In2NP [#156], (0001) plane strained biaxially by +1.5% by DFT (PBEsol) → lowest optical phonon frequency at Γ (imaginary shown as negative) 40.89 1/cm
LiCsGeF6 [#149], (0001) plane strained biaxially by -3% by hybrid DFT (HSE06) → lowest optical phonon frequency at Γ (imaginary shown as negative) 49.58 1/cm
ZnSnSe2 [#8] by DFT (r2SCAN) → lowest optical phonon frequency at Γ (imaginary shown as negative) 47.17 1/cm
Mg3Sc4Ti [P4/mmm] by DFT (PBEsol) → lowest optical phonon frequency at Γ (imaginary shown as negative) 75.35 1/cm
TaRh2Ga [I4/mmm] by DFT (PBEsol) → lowest optical phonon frequency at Γ (imaginary shown as negative) 126.7 1/cm, phonon-limited basal-plane resistivity at room temperature 72.05 μΩ cm, 300 K lattice-scattering resistivity along c 14.37 μΩ cm, e-ph coupling constant 0.284, electron mean free path at room temperature 9.242 nm
Cd5SeTe4 [R3m] by hybrid DFT (HSE06) → lowest optical phonon frequency at Γ (imaginary shown as negative) 22.43 1/cm
Ge4STe3 [R-3m] by DFT (PBEsol) → lowest optical phonon frequency at Γ (imaginary shown as negative) -101.6 1/cm
Ge2PtS6 [C2/m] by r²SCAN+rVV10 → lowest optical phonon frequency at Γ (imaginary shown as negative) 94.89 1/cm
Mn3Al2Zr [#123] by hybrid DFT (HSE06) → lowest optical phonon frequency at Γ (imaginary shown as negative) 124.0 1/cm
AgCd2Fe [#123], (001) plane strained biaxially by +2% by DFT (PBEsol) → lowest optical phonon frequency at Γ (imaginary shown as negative) 86.67 1/cm
InTe-II, +1.5% [001]/[110] shear strain by hybrid DFT (HSE06) → lowest optical phonon frequency at Γ (imaginary shown as negative) 77.91 1/cm
Zr3SSe5 [P3m1], +2% biaxial strain in the (0001) plane, other dimensions held by HSE06+D3(BJ) → lowest optical phonon frequency at Γ (imaginary shown as negative) 25.80 1/cm
RhNa2CsCl6 [#148], under an applied pressure of 6 GPa by DFT (PBEsol) → lowest optical phonon frequency at Γ (imaginary shown as negative) 57.27 1/cm
MoNb7Ti4 [#139] by SevenNet-l3i5 (machine-learned potential) → lowest optical phonon frequency at Γ (imaginary shown as negative) 60.61 1/cm
In4P3Bi [Amm2], on the lattice of In4As3Bi by DFT (PBEsol) → lowest optical phonon frequency at Γ (imaginary shown as negative) 28.93 1/cm
ZrWSi2 [#11] by PET-OMat-S (machine-learned potential) → lowest optical phonon frequency at Γ (imaginary shown as negative) 111.4 1/cm